Simulation summary

Compound; Space group; Case; measured; Functional; Calculated band gap [eV]
Bi3Hg4Rb; P4/mmm; -; -; DFT-HSE06; 0.0
chalcopyrite cadmium tin phosphide; -; -; band gap 1.17 eV (chalcopyrite); B3LYP; 1.4
C6H4ClNO2; P1; at 6 GPa; -; PBEsol+D3(BJ); 2.5
YGaN2; P-3m1; -; -; MN15; 2.8
CaPtP6; C2/m; -; -; DFT-r2SCAN; 0.5
CPb4Si7; P3m1; -; -; vdW-DF; 0.0
Nb3Si2; P4/mbm; -3% biaxial strain in the (110) plane; -; DFT-HSE06; 0.0
Co2Ni3; C2/c; -; -; DFT-HSE06; 0.0